Calculated properties

## cubic titanium carbide in Fm-3m, no. 225, vacancy-mediated Sb diffusion, substitutional on the C site, paired with V_C
PBEsol on r2SCAN geometries results
remark: not checked against measurements
vacancy–solute binding energy, positive for attraction: 0.17 eV

## hexagonal palladium silicide in P-62m, no. 189, vacancy-mediated Re diffusion, substitutional on the Pd site, paired with V_Pd
RPBE on r2SCAN geometries results
remark: not checked against measurements
vacancy–solute binding energy, positive for attraction: 0.20 eV

## trigonal Ni2Al3 in P-3m1, no. 164, vacancy-mediated Bi diffusion, substitutional on the Al site, paired with V_Al
optB86b-vdW on r2SCAN geometries results
remark: not checked against measurements; the host rearranges differently round the pair and the lone vacancy; in the lowest pair an atom of Ni has filled the Al vacancy and left its own site empty
vacancy–solute binding energy, positive for attraction: 1.26 eV

## tetragonal niobium trialuminide in I4/mmm, no. 139, vacancy-mediated Hf diffusion, substitutional on the Al site, paired with V_Al
r2SCAN meta-GGA results
remark: not checked against measurements
vacancy–solute binding energy, positive for attraction: 0.21 eV

## cubic IrAl in Pm-3m, no. 221, vacancy-mediated Ag diffusion, substitutional on the Ir site, paired with V_Ir
PBEsol on r2SCAN geometries results
remark: not checked against measurements
vacancy–solute binding energy, positive for attraction: -0.06 eV

## cubic OsAl in Pm-3m, no. 221, vacancy-mediated Be diffusion, substitutional on the Al site, paired with V_Al
RPBE on r2SCAN geometries results
remark: not checked against measurements; in the lowest pair an atom of Os has filled the Al vacancy and left its own site empty
vacancy–solute binding energy, positive for attraction: 0.04 eV

## trigonal ditungsten carbide in P-31m, no. 162, vacancy-mediated Ga diffusion, substitutional on the W site, paired with V_W
RPBE on r2SCAN geometries results
remark: not checked against measurements
vacancy–solute binding energy, positive for attraction: 0.73 eV

## trigonal diniobium nitride in P-31m, no. 162, vacancy-mediated Ir diffusion, substitutional on the Nb site, paired with V_Nb
r2SCAN meta-GGA results
remark: not checked against measurements
vacancy–solute binding energy, positive for attraction: 0.54 eV